Computed values

| formula | space group | case | theory | result |
|---|---|---|---|---|
| Ge1 In1 Mg2 Sr1 | #107 | neutral Sr monovacancy (V_{Sr}), 25-atom supercell | PBEsol | near-Fermi-level density of states (DOS, window half-width ≈ 0.4 eV) 0.282 states/eV per atom |
| O2 Pb1 | #62 | Co atom occupying a Pb lattice site (Co_{Pb}), 1/8 substitution | r2SCAN | near-Fermi-level density of states (DOS, window half-width ≈ 0.4 eV) 0.109 states/eV per atom; spin polarization around the Fermi energy -64.99 %; total magnetization of the cell 1.094 Bohr magnetons; highest spin magnetic moment among all atomic sites 0.781 Bohr magnetons |
| Pd4In3Al | P4/mmm | neutral Pd-on-In antisite (next to 1 Al, 5 In and 8 Pd), 32-atom cell | r2SCAN | near-Fermi-level density of states (DOS, window half-width ≈ 0.4 eV) 0.337 states/eV per atom |
| Ca1 Ge1 Zn1 | #194 | neutral Ge monovacancy (V_{Ge}), 24-atom supercell | r2SCAN+SOC | near-Fermi-level density of states (DOS, window half-width ≈ 0.4 eV) 0.324 states/eV per atom |